Simulation summary

the reaction N2H4* + Cl* → NH2NH* + HCl* on Ir(111) precovered with 7.8 Cl per nm², 1.03 nm² cell / r2SCAN+rVV10//rev-vdW-DF2 (remark: not checked against measurements; the layer rearranges into a higher form than its reference, and a lower one may exist; the search may have missed a lower arrangement of the layer) / reaction energy (each species adsorbed separately) 1.03 eV
the reaction SiH2I2* → SiHI2* + H* on Si-terminated IrSi(011) (axes b < a < c) precovered with 2.5 CH2CHCH2 per nm², 1.57 nm² cell / RPBE//rev-vdW-DF2 (remark: not checked against measurements; it may split as it lands; the layer rearranges into a higher form than its reference, and a lower one may exist) / reaction energy (each species adsorbed separately) -1.14 eV
m-HfO2(-111) carrying 2.3 terminal OH/nm², 2.3 bridging OH/nm² and 2.3 H2O/nm², reaction O-H* + ZnEt2 → O-ZnEt* + C2H6 (first ligand exchange), 1.31 nm² slab cell / r2SCAN+rVV10 (remark: not checked against measurements; other bonds change too) / reaction energy (from the separated reactants to the separated products) -1.38 eV / reaction energy (from the separated reactants to the adsorbed products, before desorption) -1.68 eV / desorption energy of the gaseous product 0.30 eV
glassy SiO_x at x = 1.5 (Si44O66 structural model), reaction Si-O + NH3 → Si-NH2 + H-O of one molecule with one Si-O bond, attack on Si bonded to 3 O and 1 Si at one representative 1.62 Å bond, leaving O bonded to 2 Si, 150° bond angle at that O / r2SCAN+rVV10 (remark: this method missed its lab check on reaction energies; the glass is a bond-switching model; other bonds change too) / reaction energy (from the free gas and the empty glass, negative if favourable) 1.14 eV
reaction MoO2(acac)2* + O* → MoO2(CH3C(O)CHC(CH2)O)(acac)* + OH* on Mo(111), acac: acetylacetonate / RPBE//rev-vdW-DF2 (remark: this method puts whole depositions too far uphill) / reaction energy (each species adsorbed separately) -0.13 eV
the reaction Al(CH3)(Cp)* → Al(Cp)* + CH3* on Al/Ru-terminated RuAl(110) / optB88-vdW//rev-vdW-DF2 (remark: this method puts whole depositions too far uphill; an adsorbate's ring lies on the surface, and has nearly left its metal) / reaction energy (each species adsorbed separately) 0.41 eV
H-terminated diamond(100)-(2×1) with one H per dimer atom, etch step Cl2(g) → 2 Cl (near the surface, with no covalent bond to it), with none of the surface's bonds parted (the first reaction of Cl2 near the C-C dimer bond of (*C)2(*CH)CH), lateral cell area of 1.01 nm² / HSE06-D3(BJ)//r2SCAN+rVV10 (remark: not checked against measurements; its electronic state is in doubt) / reaction energy (from the separated reactants to the product) 1.42 eV
hydroxylated hexagonal La2O3(0001) surface with 10.0 OH/nm², reaction O-H* + AlMe3 → O-AlMe2* + CH4 (first ligand exchange), 1.20 nm² slab cell / RPBE//r2SCAN+rVV10 (remark: not checked against measurements; other bonds change too) / reaction energy (from the separated reactants to the separated products) -2.43 eV / reaction energy (from the separated reactants to the adsorbed products, before desorption) -2.25 eV / desorption energy of the gaseous product -0.18 eV
the reaction Me-amd* → CH3NC(CH3)NCH2* + H* on Sc/Si-terminated ScSi(010) (axes c < a < b), Me-amd: N,N'-dimethylacetamidinate / RPBE//rev-vdW-DF2 (remark: not checked against measurements) / reaction energy (each species adsorbed separately) 0.57 eV
*Si3H8 decomposition to *SiH3SiH2 + *SiH3 over the Si-terminated (10-12) facet of TaSi2 already covered by 6.5 I adatoms per nm², simulation cell of 1.53 nm² in the surface plane / optB88-vdW//rev-vdW-DF2 (remark: not checked against measurements; the surface itself rearranges; an adsorbed state may be short-lived; it may split as it lands; the layer rearranges into a higher form than its reference, and a lower one may exist; the search may have missed a lower arrangement of the layer) / reaction energy (each species adsorbed separately) 1.84 eV
the reaction COOH* → CO2* + H* on Ru(10-15) precovered with 8.9 CO per nm², 1.35 nm² cell / r2SCAN+rVV10//rev-vdW-DF2 (remark: not checked against measurements; the layer rearranges into a higher form than its reference, and a lower one may exist; the search may have missed a lower arrangement of the layer) / reaction energy (each species adsorbed separately) -0.23 eV
Si2H6* dissociation to SiH3SiH2* + H* on the (110) face of Si-terminated Mo3Si carrying 3.0 CO per nm², simulation cell of 1.35 nm² in the surface plane / r2SCAN+rVV10//rev-vdW-DF2 (remark: not checked against measurements; an adsorbate has partly split) / reaction energy (each species adsorbed separately) -0.47 eV